First-principles data

We ran DFT (PBEsol) on Hf4TaVNb2N8 [Fmm2] and found that its V/N is 10.6 A^3/atom.